RPBE + harmonic transition-state theory on rescaled r2SCAN geometries and vibrations run on W (Pm-3n), I migration by the interstitial mechanism, under 1 bar of I2, as if the solution stayed dilute and no compound formed (remark: not checked against measurements; the small cell strains the interstitial, raising its energy; the small cell strains the saddle, raising its energy) finished: log₁₀ of the permeability Φ (atoms m⁻¹ s⁻¹) at 100 °C = -151.5, log₁₀ of the permeability Φ (atoms m⁻¹ s⁻¹) at 400 °C = -76.5, log₁₀ of the permeability Φ (atoms m⁻¹ s⁻¹) at 800 °C = -41.6
r2SCAN + harmonic transition-state theory run on TaN (P-62m), diffusion of interstitial S, parallel to [001], the direction of highest diffusivity, in 1 bar H2S + 1 bar H2, treated as a dilute solid solution with no compound phases, at equilibrium S replaces one N and pushes it off its site (remark: not checked against measurements; the small cell strains the interstitial, raising its energy; the small cell strains the saddle, raising its energy; one saddle of the network is mostly a move of host atoms, with an assumed prefactor; a lower path may have been missed) finished: log₁₀ of the permeability Φ (atoms m⁻¹ s⁻¹) at 100 °C = -107.0, log₁₀ of the permeability Φ (atoms m⁻¹ s⁻¹) at 400 °C = -50.8, log₁₀ of the permeability Φ (atoms m⁻¹ s⁻¹) at 800 °C = -24.7